Computed values

Crystal	Space group	Case	Theory	Remark	Result
wurtzite ZnO	P63mc	substitutional platinum on the zinc site, 1 in 18	r2SCAN	-	ΔE_sub 5.31 eV
Zr2GaC	R-3m	-	WC	doubtful: it includes the strain energy of another functional's geometry	formation energy per atom -0.80 eV/atom
Fe4PtPd3	Cmmm	neutral antisite palladium on the iron sublattice, 32-atom cell	r2SCAN	-	average outward movement of the atoms coordinating the defect site 0.022 Å; greatest distance moved by any host atom 0.048 Å
CaZrO3	Cmcm	(010) surface plane, 15.5 Å film	HISS	-	calculated bandgap energy 3.21 eV